{"compound": "CaSnSe2", "space_group": "P4/mmm", "method": "r2SCAN+rVV10", "density [g/cc]": 4.99, "energy above the convex hull of competing phases [meV per atom]": 24, "E_coh [eV atom⁻¹]": 4.15, "total density of states (TDOS) at E_F [per eV per atom]": 0.00}